Computed values

r2SCAN meta-GGA predicts that Mn6CoRu (Cmmm) has an incompressibility of 118 GPa.

r2SCAN meta-GGA predicts that Sr3Cu2Sn7 (Cmmm) has an incompressibility of 51 GPa.

r2SCAN meta-GGA predicts that Hf2Cr2C3 (C2/m) has an incompressibility of 190 GPa.

r2SCAN meta-GGA gives Li2Ni2N (P4/mmm) an incompressibility of 115 GPa.